{"compound": "Cs2NaAuO", "space_group": "P4/mmm, No. 123", "method": "PBEsol+D3", "remark": "doubtful", "directionally averaged hole effective mass (harmonic mean) [m_0]": 1.081}
{"compound": "Cu3Sn", "space_group": "Immm, No. 71", "method": "DFT (r2SCAN)", "lattice parameter a [Å]": 3.854, "unit cell dimension b [Å]": 3.860, "c-axis lattice parameter [Å]": 7.532, "density ρ [g/cm3]": 9.169, "average nearest-neighbour interatomic distance [Å]": 2.694, "average nearest-neighbor distance around Sn (CN = 12) [Å]": 2.706, "measured": "Cu3Sn (orthorhombic Cu3Ti type, Pmmn): density 8.9 g/cm³"}